DFT results

When the formation of Mo(N(CH$_3$)$_2$)3(SiH$_3$) and SiH$_3$N(CH$_3$)$_2$ from Mo(N(CH$_3$)$_2$)4 and Si$_2$H$_6$ in the gas phase is calculated with ωB97X-D3(BJ) (remark: a ground state's spin is unsure), the d(Mo–Si) of the new bond in the first product is 2.48 Å, the Mayer bond order of the new Mo-Si bond in the first product is 0.99 and the Hirshfeld charge of Mo in the first product is 0.58 e.
We ran r2SCAN+rVV10 on the reaction Si-O + NH3 → Si-NH2 + H-O of one molecule with one Si-O bond in non-crystalline Hf$_2$Si$_2$O$_5$N$_2$ (at one 1.59 Å bond picked for a low transition state, with the attacked Si bonded to 3 O and 1 N, and the leaving O to 1 Si and 1 Hf at an angle of 132° to the bond, with the molecule beside it, before it reacts) (remark: a learned potential made the glass; other bonds change too) and found that its distance between the attacked Si and the leaving O is 1.59 Å, its separation between the Si under attack and the incoming molecule's N is 3.63 Å, its distance d(N–H) between the molecule's N and the H being transferred is 1.03 Å and its leaving O–transferred H separation is 3.50 Å.